Simulation summary

L12 PtPd₃ (space group Pm3̄m, No. 221) (biaxially strained by -3% in the (001) plane) was studied in HSE06, where its lowest q = 0 optical phonon frequency ν_opt (minus sign if imaginary) equals 125.3 cm⁻¹.

Within LDA, rhombohedral In₈PAs₃Sb₄ (space group R3m, No. 160) is found to have a theoretical electronic band gap of 0.0 eV.

trigonal CsSrTlCl₆ (space group P312, No. 149) was studied in LDA (remark: doubtful: it includes the strain energy of another functional's geometry), where its formation energy equals -1.8 eV atom⁻¹.

Within r2SCAN+D3(BJ)+SOC, rhombohedral In₂Ga₂S₃Se (space group R3m, No. 160) (biaxially strained by -1% in the (0001) plane) is found to have a mean atomic volume of 24 Å³/atom.

Within optB88-vdW, tetragonal HgZnC₄N₄S₄ (space group I4̄, No. 82) (remark: doubtful: it relaxed to a cell whose proportions differ from the given one's by over 8%) is found to have a theoretical Eg^dir of 2.506 eV.

Rb2LiIrBr6 (space group P-3m1) was studied in HSE06 (remark: doubtful: it includes the strain energy of another functional's geometry), where its formation energy equals -1.4 eV atom⁻¹.

tetragonal LaPdSi (space group I4₁md, No. 109) was studied in OFR2, where its formation energy equals -1.0 eV atom⁻¹.

Within PBEsol, monoclinic In₃GaAsSb₃ (space group Pm, No. 6) is found to have a mean atomic volume of 31 Å³/atom.